* BiMn4O3(SeO3)3 (P1): r2SCAN+U (remark: the magnetic order is undecided) maximum local magnetic moment 4.14 Bohr magnetons, μ_0M_s 0.00 T, energy of the lowest non-ferromagnetic order relative to the ferromagnetic state -8 meV per magnetic atom
* CdSiO3 (R-3): r²SCAN net magnetic moment μ 0.0 μB per atom
* Co4ScSi2 (P4_2/mnm, no. 136), no spin: r²SCAN formation energy -0.4 eV/atom
* Y2O2Te (I4/mmm): r2SCAN+rVV10 mean atomic volume 19 Å³/atom
* TlNaRb2F6 (Fm-3m, no. 225): r²SCAN density 5.00 g/cm^3, ΔE vs. competing phases -26 meV/atom, E_coh per atom 3.67 eV/atom
* CaSiB2O6 (P1, no. 1): HSE calculated band-gap energy 7.0 eV
* MnCs2Se2 (Ibam, no. 72): GGA-PBE density 4.27 g/cm^3, ΔE vs. competing phases -38 meV/atom, E_coh per atom 3.09 eV/atom
* VScSr2O6 (Fm-3m, no. 225): r²SCAN net magnetic moment μ 0.0 μB per atom
* BeSrLi5N3 (C2/m, no. 12): r²SCAN net magnetic moment μ 0.0 μB per atom
* HfLi2N2 (P6_3mc, no. 186): r²SCAN net magnetic moment μ 0.0 μB per atom
* CdNa2Se2 (I-42d, no. 122), element: Na: PET-MAD, harmonic (on a structure that the potential relaxed and DFT didn't) minimum optical mode frequency at Γ from a machine-learning force field (MLFF, imaginary modes negative) -46 cm⁻¹, MLIP highest zone-center phonon frequency without the non-analytical correction 201 cm⁻¹, minimum phonon frequency over cell-doubling q-points with a machine-learned interatomic potential (negative values denote imaginary frequencies) -54 cm⁻¹, imaginary soft-mode frequency from an ML potential (most negative value, 0 if none) -54 cm⁻¹, highest phonon frequency from a machine-learned interatomic potential 221 cm⁻¹
* SrMgCu2P2 (P63/mmc): HSE mean atomic volume 18 Å³/atom
* antiperovskite SnEu3O: r2SCAN+U, with Eu²⁺ and U = 5 eV bottom of the unoccupied 4f states (r2SCAN+U) 8.6 eV, position of the highest occupied 4f level (r2SCAN+U) -1.7 eV
* Ni2FeTi (P6_3/mmc, no. 194): r²SCAN formation energy -0.3 eV/atom
* SnHgAg2Te4 (I-42m, no. 121): r²SCAN net magnetic moment μ 0.0 μB per atom
* MnZrP (Pnma, no. 62): GGA-PBE density 6.70 g/cm^3, ΔE vs. competing phases -80 meV/atom, E_coh per atom 5.58 eV/atom, D(EF) 0.35 per eV per atom